DFT results

Within r²SCAN, Na7Ag5Sb4O16 in P2 (remark: doubtful: the cell and its end members may not have kept one structure) is found to have a mixing energy relative to Ag3SbO4 and Na3SbO4 in the P4122 structure of -11.44 meV atom⁻¹.